Calculations on substitutional La on the Ba site in Ba1 F4 Ge1 O1 (Pbcm, No. 57) with r²SCAN with HSE06 band edges (remark: further charges may be stable) yield a number of unpaired electrons (q = +1) of 0.00 and a number of unpaired electrons (q = 0) of 1. With r²SCAN+rVV10, we obtain for Cl7 In3 S1 (P3m1, No. 156) a formation enthalpy of -1.34 eV per atom. With DFT (r2SCAN), we obtain for a dilute In solute in MoN (P63/mmc) (remark: it replaces Mo; with a chemical potential of 0.0 eV for the replaced atom) a solution energy E_sol (elemental solute reference) of 2.87 eV. Calculations on Bi1 Mg2 O6 P1 (Cmcm, No. 63) with DFT (r2SCAN) yield a first-neighbor distance r(P–O) of 1.52 Å, a first-neighbor distance r(Mg–O) of 1.95 Å and a first-neighbor distance r(Bi–O) of 2.21 Å. Calculations on π-Mg3FeAl9Si5 (10-10) (terminated by Mg over Al) with DFT (r2SCAN) yield an E_vac − E_F of 3.87 eV. Calculations on a self-trapped hole (STH) in ordered Cd0.5Zn0.5Se (Pmn2_1, No. 31) with r²SCAN+rVV10 (remark: no self-trapped carrier was found) yield an energy gain upon self-trapping of 0.00 eV. With DFT (r2SCAN), we obtain for the (101) surface of CaAuZnSi2 (I-4m2) (ending in half a plane of Ca over Au and, on the other side, ending in half a plane of Ca over Zn) an average surface energy of 1.02 J m-2 and an azimuthally averaged mean surface stress (tensile > 0) of 0.7 N/m. With DFT (r2SCAN), we obtain for ordered Sc2ZnIn0.5Ga0.5 (10-11) (R-3m, No. 166) (terminated by In over Sc) an E_vac − E_F of 3.91 eV. With DFT (r2SCAN), we obtain for Ag1 F1 (10-10) (P6_3/mmc, No. 194) (terminated by a half-occupied layer of F over Ag) a mean in-plane tensile surface stress of 0.5 N/m. With r²SCAN+U, we obtain for the (100) surface of CsTiF4 (P4/nmm) (ending in CsF over F and, on the other side, ending in F over TiF) an average surface energy of 0.49 J m-2, a height of occupied surface states above the valence-band maximum (VBM) of 0.15 eV and an azimuthally averaged mean surface stress (tensile > 0) of -0.3 N/m. Calculations on a dilute Hf solute in Cu3Sn (P63/mmc) with DFT (r2SCAN) (remark: it replaces Sn) yield a dissolution energy at saturation of 0.93 eV and a ΔV on adding the solute of -0.2 Å³ per solute atom. With DFT (r2SCAN), we obtain for Al2 Li3 (0001) (R-3m, No. 166) (terminated by a half-occupied layer of Li over Li and Al) a mean in-plane tensile surface stress of 0.4 N/m. With r²SCAN with HSE06 band edges, we obtain for N on O's site in moganite (SiO2) (C2/c) (site 8f at 0.21 0.43 0.69) an emission FWHM at 300 K for electron capture in charge state 0 of 0.86 eV. Calculations on B6 Fe5 (131) (Cmmm, No. 65) (terminated by B over Fe2B2) with DFT (r2SCAN) yield a sphere-integrated magnetic moment of the topmost iron atoms of 2.35 Bohr magnetons. Calculations on substitutional F on the S site in S1 Se1 W1 (P-6m2, No. 187) with r²SCAN+rVV10 with HSE06 band edges yield a charge-state transition level (+/0) referenced to the VBM of 0.38 eV and a charge-state transition level (+/0) under the CBM of 0.80 eV. Calculations on substitutional N on the Se site in Cu1 Ge1 In1 Se4 (I-4, No. 82) (at the defect's most favorable μ limit) with r²SCAN+rVV10 with HSE06 band edges yield an E_f(q = 0, E_F = E_VBM) of 3.07 eV and an E_f(q = -1, E_F = E_VBM) of 3.76 eV.